Calculated properties

crystal  space group  case  theory  surface energy per unit area [J m⁻²]
Fe2TiAl  Fm-3m  (111) surface  r2SCAN meta-GGA  2.23